Simulation summary

DFT (r2SCAN) predicts that a (0 1 0)-oriented O2Sn3Sr7 surface [Cmmm, #65] has a vacuum work function of 3.13 eV.